DFT results

According to r²SCAN on HSE06 geometries, the gallium–arsenic complex (Ga$_{As}$–As$_{Ga}$) in cubic GaAs (charge +1, spin 1/2, about Cs symmetry, nucleus: As with 4 Ga at 2.44 to 2.48 Å, 3.98 Å from the atom with the most spin, mean of 2 alike) (remark: probably depends on the cell's size; sensitive to the k-mesh; the isotropic part lacks core polarization; in a test radical the isotropic part was over 25% off the all-electron value) has an A$_{iso}$(⁷⁵As) of 52.2 MHz and a ⁷⁵As anisotropic hyperfine constant b (A∥ = a + 2b) of 26.4 MHz.